Calculated properties

[r2SCAN+rVV10 on r2SCAN geometries] (110) surface of molybdenum, initially bare, with 10.7 fluorine atoms added per square nanometer, recoil ejection of F from the surface, T = 0 K, cell area A = 0.84 nm², outward recoil ⊥ surface, outermost F bound to 2 substrate Mo atoms (remark: the same calculation in r2SCAN missed its lab check on differences between elements' cohesive energies): frozen-atom removal energy (to take neutral F far away with every atom frozen) = 5.32 eV
[DLPNO-CCSD(T)/CBS//B3LYP-D4 plus ωB97M-V/SMD solvation with no outer waters] electrode reaction [SbOF3(OH)2]²⁻ + 2H⁺ + 2e⁻ ⇄ [SbF3(OH)2]²⁻ + H2O (aqueous) (remark: the same calculation in ωB97M-V/SMD missed its lab check; the method's mean absolute error on like measurements is 0.29 V): standard reduction potential vs SHE = 0.39 V
[CCSD(T)//ωB97X-D3(BJ)] gas-phase dissociative electron attachment e⁻ + GaMe(Me-amd) → GaMe + Me-amd⁻, Me-amd: N,N'-dimethylacetamidinato (remark: not checked against measurements): thermochemical threshold energy at 0 K = 0.58 eV
[TASK] complex of one oxygen vacancy and 2 hydrogen atoms near the interface of Si4O5N2 on Si(001), 1.5 Å into the a-Si4O5N2 from interface 1 (remark: one site in one model; a metastable level in HSE06; the passivant doesn't stay bonded at the defect; its depth differs with its charge; the same calculation in HSE06 missed its lab check): transition level above valence band of Si (+2/+1) = 0.02 eV
[DFT-HSE06] rhombohedral bismuth telluride [R-3m], Ba(Bi) defect: distance from the Ba atom to its nearest neighbour, Te (charge +1) = 3.34 Å, displacement of the Ba atom from the lattice site (charge +1) = 0.32 Å, distance from the Ba atom to its nearest neighbour, Te (charge -1) = 3.36 Å, displacement of the Ba atom from the lattice site (charge -1) = 0.05 Å
[RPBE//rev-vdW-DF2] AlCpI2 adsorbed on Al-terminated NiAl(100) (remark: the same calculation in rev-vdW-DF2 missed its lab check; an adsorbate's ring lies on the surface, and has nearly left its metal): adsorption energy (negative if bound) = -1.78 eV, formation energy (against Al(s), CH4(g), HI(g) and H2(g)) = 2.84 eV
[r2SCAN on r2SCAN+rVV10 geometries] clean Si(111)(2×2), adatom–rest-atom model, surface Si atom (bonded to 4 Si; 2.0 Å below the adsorbate-free surface's top heavy atom; one of 2 alike) beside reacted BCl3 (split into BCl2 (on Si) and Cl (on Si)), 0.65 nm⁻² coverage (remark: the real surface's full reconstruction is left out; other products may be lower): Bader charge of Si (ground state) = 0.02 e, Bader charge of Si (with the core hole, counting its charge) = -1.46 e, range of the initial-state Si 2p3/2 shifts over the like atoms (highest less lowest) = 0.10 eV
[PBEsol ΔSCF on r2SCAN+rVV10 geometries] α-cristobalite SiO2(101) surface with 4.9 single silanol groups per nm², O atom (in CH3AlClO3; bonded to H and O; accepting an H bond from O, donating an H bond to O) of the adsorbed product of the step O-AlMeCl* + O3 → O-AlCl(CH2-OOOH)* (earlier: AlMe2Cl monomer binds at O-H and loses Me as CH4), 0.61 nm⁻² coverage (remark: not checked against measurements; the product may have lower forms; less sure, as electrons probably drifted into a level that the hole pulls down): core-level O 1s binding-energy shift (relative to O bonded to O in gaseous O3) = -2.40 eV
[r2SCAN+rVV10] P21/c HfO2 with 3.12% of the cations replaced by Mg and 3.12% by Mo, 0 GPa, Hf30MgMoO64 quasirandom supercell, single configuration: mean Bader charge of Mg = 1.78 e, mean Bader charge of Hf = 2.72 e, mean Bader charge of Mo = 2.85 e, mean Bader charge of O = -1.35 e
[RPBE//r2SCAN+rVV10] aminated monoclinic HfO2(001) (3.8 bridging NH2/nm², 3.8 bridging OH/nm²) after adsorption of 5.7 HF/nm², reaction HF(g) → HF(surface, split or whole), cell area 1.05 nm² (remark: not checked against measurements; a rebuilt layer, which a real surface needn't reach; the starting surface has a lower form): mean reaction energy (from zero up to this coverage) = -1.40 eV, mean reaction energy (from 3.8 per nm² up to this coverage) = -0.73 eV
[r2SCAN with a full core hole] amorphous In-Zn-O with In:Zn = 1:2, O atom (neighbours Zn at 1.94 Å (which has 4 O), Zn at 1.97 Å (3 O), Zn at 2.07 Å (4 O), Zn at 2.17 Å (5 O); 2.73 Å from the defect) at an O vacancy (charge +2; the missing O was bonded to 1 In and 3 Zn; nearest metals Zn at 2.0 Å, Zn at 2.2 Å, In at 2.4 Å, Zn at 2.7 Å and Zn at 3.3 Å), broadening of 1 eV, energy axis shifted so the ZnO peak matches experiment (remark: such values missed their lab check; a learned potential made the glass; includes a lasting rearrangement of the glass): onset of the O K-edge absorption (where the cross-section reaches 0.25 Mb) = 531.28 eV, centroid of the O K-edge absorption (over 528 to 548 eV) = 538.33 eV, peak energy of the O K-edge absorption (1st of 3 peaks) = 533.1 eV, peak energy of the O K-edge absorption (2nd of 3 peaks) = 537.5 eV, peak energy of the O K-edge absorption (3rd of 3 peaks) = 540.9 eV
[B3LYP-D4/C-PCM] first transition state in the aqueous cleavage of the Ge-O bond of Ge(OH)3-OSiH3 (a cluster model of SiGe's oxide) by acid hydrolysis with H3O⁺, no further explicit waters, etchant at 1 mol/L, associative path; at this point: Ge-O forms and H transfer: Ge-O distance (bond to the leaving group) = 1.913 Å, magnitude of the imaginary frequency = 69 cm-1, Ge-O distance (forming bond) = 2.320 Å, angle between the forming bond and the bond to the leaving group = 73 degrees
[r2SCAN+rVV10] rock-salt AlN co-doped with 16.7 at.% Ca and 16.7 at.% Sn (cation basis), 0 GPa, Al32Ca8Sn8N48 quasirandom supercell, single configuration (remark: this method missed its lab check): energy relative to the wurtzite phase = 330.3 meV per formula unit
[LAK ΔSCF on r2SCAN geometries] amorphous Ga2O3, Ga atom (neighbours O at 1.89, 1.94, 1.94 and 1.97 Å; H at 1.65 Å; nearest metal Ga at 2.79 Å; 1.65 Å from the defect) at interstitial H (charge -1; as H on metal; nearest metals Ga at 1.7 Å, Ga at 1.8 Å, Ga at 2.6 Å, Ga at 2.9 Å and Ga at 3.2 Å) (remark: not checked against measurements; a learned potential made the glass; usually not the lowest form at this charge; without the cell's charged background, about 0.2 eV higher per unit of positive charge): core-level Ga 2p binding-energy shift (relative to its element's mean in the defect-free film) = -0.35 eV
[ωB97M-V//ωB97X-D3(BJ)] gas-phase oxygen transfer Ir(C2H4)(acac) + N2O → IrO(C2H4)(acac) + N2, acac: acetylacetonate (remark: spin-contaminated): Eckart tunneling factor at the highest transition state (100 °C, singlet path) = 1, Eckart tunneling factor at the highest transition state (200 °C, singlet path) = 1, Eckart tunneling factor at the highest transition state (300 °C, singlet path) = 1, Eckart tunneling factor at the highest transition state (400 °C, singlet path) = 1
[optB88-vdW//rev-vdW-DF2] CH3CH2OH* dissociation to CH3CHOH* + H* on CH2CHCH2/Ir(111) with 2.9 CH2CHCH2 species/nm², A = 1.03 nm² (remark: not checked against measurements): reaction energy (each species adsorbed separately) = -0.08 eV